Computed values

Q: What does r2SCAN+SOC give for orthorhombic WMoIrAg intermetallic (Pmm2)?
A: The formation energy per atom is 0.20 eV atom⁻¹.

Q: What does r2SCAN meta-GGA give for tetragonal Ta₂NbMo₃ intermetallic (P4/mmm)?
A: The formation energy per atom is -0.18 eV atom⁻¹.